We ran DFT-r2SCAN on Fr3Li2F5 (space group Fmm2) and found that its formation energy is -2.87 eV/atom. When Ni2LaBa (space group Amm2) is calculated with DFT-r2SCAN, the formation energy is -0.05 eV/atom. We ran DFT-r2SCAN on CuK2P2O7 (space group Pnma) and found that its formation energy is -2.20 eV/atom. We ran DFT-r2SCAN on ZnPt6Mn (space group P4/mmm) and found that its formation energy is -0.45 eV/atom. We ran r2SCAN+U on VCr2Li3O6 (space group C2/m) and found that its formation energy is -2.43 eV/atom. We ran DFT-r2SCAN on CuTmCaSe2S (space group Cmcm) and found that its formation energy is -1.79 eV/atom. We ran DFT-r2SCAN on Ga2Cu2MgY (space group P-3m1) and found that its formation energy is -0.42 eV/atom. When Ni2La2GeAs (space group P-6m2) is calculated with DFT-r2SCAN, the formation energy is -0.97 eV/atom. When IrRaF6 (space group R-3) is calculated with DFT-r2SCAN, the formation energy is -2.71 eV/atom. We ran DFT-r2SCAN on YAgAu2Al2 (space group P-3m1) and found that its formation energy is -0.61 eV/atom. We ran r2SCAN+U on Cs2KNpCl6 (space group R-3m) and found that its formation energy is -2.35 eV/atom. When Ga2CoBr6Cl2 (space group C2/m) is calculated with r2SCAN+U+rVV10, the formation energy is -0.94 eV/atom.